DFT results

[r²SCAN] cubic Ir3Cu [#221], (221) face: work function = 5.16 eV
[r²SCAN] orthorhombic Cd2ZnS3 [#44]: volume per atom = 23.3 Å³/atom
[DD-RSH-CAM] PrInO3 perovskite (remark: 4f levels left out): calculated Eg^dir − Eg (DD-RSH-CAM) = 0.00 eV
[r²SCAN] orthorhombic EuRhIn2 [#63]: ΔHf = -0.66 eV atom⁻¹
[revTPSS] tetragonal YPt3Si [#99]: crystallographic density Dx = 13.41 g/cm³, electronic DOS g(EF) = 0.43 per eV per atom
[r²SCAN] tetragonal AgCuAl2S4 [#121], (102) face: valence band maximum below the vacuum level = 5.70 eV
[r2SCAN+rVV10] triclinic TaTe4I [#2]: volume per atom = 32.7 Å³/atom
[r2SCAN+rVV10] monoclinic Na3Sn4S8 [#10]: spin polarization P of the electric current (P < 0 for minority spin) = 0.00 %, rms Fermi velocity = 3.54 10⁵ m/s, smallest unscreened plasma frequency for any polarisation direction = 0.63 eV, ρλ product = 71.0 10⁻¹⁶ Ω m², ρλ along the best axis = 29.4 10⁻¹⁶ Ω m², resistivity–mean free path product along the least favorable axis = 379.6 10⁻¹⁶ Ω m²
[r2SCAN+rVV10] orthorhombic Rb4As3 [#63]: ΔHf = -0.55 eV atom⁻¹
[r2SCAN+rVV10] monoclinic Ge2AsTe4 [#12]: ΔHf = 0.04 eV atom⁻¹
[QSGW with the vertex] triclinic TiNbSbO6 [#2]: Eg (QSGW with vertex corrections) = 4.21 eV, vertex-corrected QSGW direct band gap = 4.21 eV
[ensemble Monte Carlo (on r2SCAN's valleys corrected by HSE06, with an input set by hand)] Mg3Ga2Se6 [C2], bands: hse06, direction: fastest, kelvin: 300, field: 100, length: 50, alpha: 3.04 (remark: with an input chosen by hand): peak electron drift velocity = 1.27 10⁷ cm/s, field E at which electron vd reaches 90% of v_max = 61 kV/cm, field strength at which the electron drift velocity vd peaks = 94 kV/cm, electron drift velocity reduction from E_peak to 2E_peak = 21 %, electron drift velocity at 100 kV/cm = 1.27 10⁷ cm/s, average electron energy at 100 kV/cm = 0.188 eV
[r2SCAN+rVV10] monoclinic Tl3AsSe3 [#8]: crystallographic density Dx = 7.14 g/cm³, ΔE vs. competing phases = 265 meV per atom, cohesion energy = 2.71 eV atom⁻¹, electronic DOS g(EF) = 0.02 per eV per atom [experiment: Tl3AsSe3 (R3m): density = 7.7 g/cm³]
[r2SCAN+rVV10] In4SnSe8 [R3m]: ΔHf = -0.61 eV atom⁻¹
[r2SCAN+rVV10] tetragonal CdIn2GeSb4 [#121]: crystallographic density Dx = 5.69 g/cm³, ΔE vs. competing phases = 34 meV per atom, cohesion energy = 2.82 eV atom⁻¹
[HSE06+D3] monoclinic Ag2CdSnSeS3 [#8]: volume per atom = 24.4 Å³/atom
[r²SCAN] α-Ta2C [P-3m1]: electron–phonon coupling constant times mean square phonon energy in r2SCAN = 250 meV², α²F-weighted log-average phonon energy from r2SCAN = 20.1 meV
[r²SCAN] orthorhombic Ti3SiO [#63]: r2SCAN electron-phonon resistivity at 300 K in the lowest-resistivity direction, including any SOC correction = 21.46 μΩ cm
[full matrix elements in PBEsol, on HSE06's bands] Sr3CaO4 [Pm-3m]: mobility of electrons from a full-matrix-element calculation = 27 cm2/V·s
[Boltzmann equation in r2SCAN+U, with Hf's mass set to 91.2] HfWO4 [I41/amd], temperature: 300, grain: 20, mass of: Hf, mass: 91.2: mean relative phonon linewidth at 300 K (BTE, r2SCAN+U, one element's mass changed) = 2.40 %, off-diagonal fraction of the phonon thermal conductivity at 300 K in an r2SCAN+U BTE calculation with the mass of one atomic species changed = 7.26 %, four-phonon scattering fraction for heat-carrying phonons at 300 K (BTE, r2SCAN+U, one element's mass changed) = 3.6 %, phonon mean free path at 50% cumulative lattice thermal conductivity at 300 K (BTE, r2SCAN+U, one element's mass changed) = 32.1 nm
[r²SCAN] orthorhombic Nb6Si5 [#72], (211) face: surface energy per unit area = 2.27 J/m²
[r²SCAN] SrBi6V4O20 [P-1]: shear modulus μ = 31 GPa, modulus of elasticity in tension = 76 GPa
[r2SCAN+rVV10] rhombohedral As2Te3: net spin moment = 0.00 μB/atom
[HSE06] PrCd3P3 [P63/mmc]: ΔHf = -0.61 eV atom⁻¹
[r2SCAN+U] trigonal MnPtTeO6 [#163]: net spin moment = 0.00 μB/atom
[Boltzmann equation in r2SCAN+U] MnZr2O6 [C2/m] (remark: without scattering by spins): ratio of κph along the most conductive direction to that along the least conductive (300 K, Boltzmann equation, r²SCAN+U) = 1.45, κ_lat along the lowest-conductivity axis (T = 300 K, BTE, r²SCAN+U) = 11.59 W/(m·K), mean phonon thermal conductivity κph at 300 K calculated using r2SCAN with a Hubbard U correction = 14.8 W/(m·K)
[r2SCAN with the coupling to phonons] cubic Pd3CdH [#221]: linear specific heat coefficient γel (r2SCAN, incl. any SOC correction) = 10.72 mJ/(mol K²)
[Boltzmann equation in r2SCAN+rVV10] rhombohedral RhTe6Cl3 [#167]: wave-like tunneling fraction of the lattice thermal conductivity at 300 K from the Boltzmann transport equation with r2SCAN = 9.00 %, highest-to-lowest directional ratio of lattice thermal conductivity κl at 300 K obtained by solving the BTE with r2SCAN force constants = 4.28, r2SCAN BTE phonon thermal conductivity κph in the direction of poorest heat conduction at 300 K = 0.69 W/(m·K), average phonon broadening relative to mode frequency at 300 K from the BTE with the r2SCAN functional = 2.60 %, directionally averaged lattice thermal conductivity κL at 300 K from the r2SCAN phonon BTE = 1.44 W/(m·K)
[r²SCAN] orthorhombic Y3ThN4 [#65]: ΔHf = -1.90 eV atom⁻¹
[r2SCAN's bands fitted to HSE06's (with spin-orbit coupling)] orthorhombic BaLu2O4 [#62]: electronic band gap used (HSE06 hybrid functional, spin-orbit effects included) = 4.67 eV
[r²SCAN] monoclinic BaCrF7 [#14]: calculated bandgap = 0.59 eV
[r²SCAN] tetragonal ZrTaSi [#139]: ρph(300 K) along the most conductive axis = 15.67 μΩ cm, maximum-to-minimum directional resistivity ratio = 1.73, r2SCAN electron-phonon resistivity at 77 K in the Ziman approximation = 2.56 μΩ cm, phonon-limited temperature coefficient of resistivity α (r2SCAN, 300 K) = 0.374 % per K, Drude relaxation time at 300 K (r2SCAN) = 15.0 fs, ħω_p (r²SCAN) = 4.23 eV